## Mg1 S4 Te2 Zn5 (R3, #146)
GGA-PBEsol results
computed smallest direct gap: 1.434 eV